Calculated properties

Crystal	Symmetry	Method	Result
orthorhombic AlIrTi	Pnma	r2SCAN	calculated density 9.59 g cm⁻³; decomposition energy (negative if stable) 74 meV per atom; E_coh per atom 6.02 eV atom⁻¹; density of states at the Fermi level 0.35 per eV per atom
trigonal SnGaLa	P3m1	r2SCAN	magnetic moment 0.0 μB/atom
tetragonal Bi2Rh2Sr	I4/mmm	r²SCAN+rVV10	calculated density 9.57 g cm⁻³; decomposition energy (negative if stable) 75 meV per atom; density of states at the Fermi level 0.59 per eV per atom
Cs4CrSiP4	I222	r²SCAN+rVV10	V/N 33 Å³ per atom
monoclinic Ag2KBS3	C2/c	r²SCAN+rVV10	magnetic moment 0.0 μB/atom
orthorhombic Co2P	Amm2	r2SCAN	magnetic moment 0.0 μB/atom
cubic BiSm3	Pm-3m	the free ion's multiplets	free-ion μ_eff of the f ion at room temperature 1.6 μB
orthorhombic WTaB3	Cmcm	PBE	E_form -0.6 eV atom⁻¹
Pb2SnC12F6	P1	r²SCAN+rVV10	bulk modulus B0 88 GPa
orthorhombic AlYbO3	Pnma	r2SCAN	E_form -3.4 eV atom⁻¹
orthorhombic K4Rb2O3	Immm	r2SCAN	magnetic moment 0.0 μB/atom
monoclinic NaTcO5P	C2/c	HSE06	V/N 12 Å³ per atom
cubic Mg4N2Te	Fd-3m	PBE	V/N 17 Å³ per atom
tetragonal FeNaS2	I-42d	HSE06	highest magnetic moment on any atom 3.72 μB; Js 0.00 T; FM stabilisation energy against the most favourable competing order -355 meV per magnetic atom
Ta4W5Sn	R-3m	r2SCAN	shear modulus of elasticity 101 GPa; E-modulus 266 GPa
LuPt2Sn	P63/mmc	PBE	bulk modulus B0 134 GPa